Compound, Symmetry, Functional, Remark, E_f [eV atom⁻¹]
hexagonal Ba₃Sb₂P, "P-62m, #189", mBEEF, doubtful: it includes the strain energy of another functional's geometry, -1.18
monoclinic Ca₆SeTe₄S, "C2/m, #12", DFT (PBEsol), -, -1.78